Simulation summary

HISS predicts that oxygen vacancy (V_O) close to the interface between amorphous Al2O3 and amorphous SiO2 (within a-Al2O3, 0.5 Å beyond interface 2, first shell of 3 Al) (remark: one site in one model; a metastable level in HSE06; includes a wider rearrangement of the stack; not converged with the cell's size; a lower structure may be missing; the same calculation in HSE06 missed its lab check) has a transition level above valence band of amorphous Al2O3 (+2/+1) of 4.57 eV.